1. Hf₂TiNi₂Rh₂As₄ (Pm, no. 6): DFT-HSE06 theoretical band gap 0.00 eV
2. Cu₃Zn₃(AsO₄)₄ (P2₁/c, no. 14): DFT-HSE06 theoretical band gap 3.89 eV
3. Cs₂AgCuF₆ (I4/mmm, no. 139): DFT-HSE06 theoretical band gap 1.67 eV
4. Mn₂CrO₆ (P3̄1m, no. 162): DFT-HSE06 theoretical band gap 0.77 eV
5. Na₃Ca₂SbS₆ (C2/m, no. 12): DFT-HSE06 theoretical band gap 1.90 eV
6. K₂UGeS₄ (P2/m, no. 10): DFT-HSE06 theoretical band gap 2.35 eV
7. Li₄AlTcO₆ (C2, no. 5): DFT-HSE06 theoretical band gap 1.34 eV
8. C₁₅H₁₀F₂O (P1̄, no. 2): DFT-HSE06 theoretical band gap 2.81 eV